Task: estimate the rev-vdW-DF2 result for the reaction Mo((CH3)3CN)2(N(CH3)2)2* → Mo(CH3C(CH2)(CH3)N)((CH3)3CN)(N(CH3)2)2* + H* on Si-terminated tetragonal MoSi2(112) precovered with 1.8 (CH3)3CN per nm² (in-plane cell area 1.65 nm²) (remark: the surface itself rearranges).
Answer: C–H distance in the transition state, breaking bond 1.80 Å, imaginary frequency of the transition state (magnitude, rigid slab) 1029 cm^-1, net Bader charge of the adsorbate at the transition state -2.27 e and ZPE difference between transition state and initial state -0.18 eV

Task: estimate the rev-vdW-DF2 result for the Langmuir–Hinshelwood step cyclo[C(CH$_2$CH$_3$)(O)CHCCHCH](a) + O(a) → cyclo[C(CH$_2$CH$_3$)(O)CHCCCH](a) + OH(a) over Ir(100).
Answer: C–H distance in the transition state, breaking bond 1.39 Å, hydrogen-oxygen distance in the activated complex (bond being formed) 1.43 Å, imaginary frequency of the transition state (magnitude, rigid slab) 1586 cm^-1, net Bader charge of the adsorbate at the transition state -1.47 e and ZPE difference between transition state and initial state -0.14 eV

Q: What does rev-vdW-DF2 give for the reaction chd* → cyclo[CH2CHCHCHCHCH]* + H* on Ru(0001) precovered with 1.3 dmbd per nm² (1.59 nm² cell, chd: 1,3-cyclohexadiene, dmbd: 2,3-dimethylbutadiene)?
A: The C–H distance in the transition state, breaking bond is 1.36 Å, the imaginary frequency of the transition state (magnitude, rigid slab) is 434 cm^-1, the net Bader charge of the adsorbate at the transition state is -0.43 e and the ZPE difference between transition state and initial state is -0.11 eV.

Q: What does rev-vdW-DF2 give for the reaction cyclo[CCHCH2CHCCHCH2CH]* + O* → cyclo[CCCH2CHCCHCH2CH]* + OH* on Pt(111)?
A: The C–H distance in the transition state, breaking bond is 1.41 Å, the hydrogen-oxygen distance in the activated complex (bond being formed) is 1.29 Å, the imaginary frequency of the transition state (magnitude, rigid slab) is 1636 cm^-1, the net Bader charge of the adsorbate at the transition state is -0.61 e and the ZPE difference between transition state and initial state is -0.17 eV.